Q: What does r2SCAN give for antipolar orthorhombic ZrO2(010) surface (10.0 Å thick film)?
A: The ionization potential is 7.39 eV.